Simulation summary

Crystal; Case; Method; E_vac − E_F [eV]
SSb4Te5; neutral antimony vacancy (next to 2 S and 4 Te) in a sheet, 40-atom cell; HSE06; 4.31